## CaLaPd (Cmcm)
r2SCAN+rVV10 results
formation energy: -0.53 eV per atom

## hexagonal CCaFKO3 (P-6m2, No. 187)
RPA@r2SCAN results
formation energy: -2.61 eV per atom

## cubic AgNbNi4 (F-43m, No. 216)
DFT (LDA) results
formation energy: -0.20 eV per atom

## orthorhombic AgInSTe (I212121, No. 24)
rev-vdW-DF2 results
formation energy: -0.38 eV per atom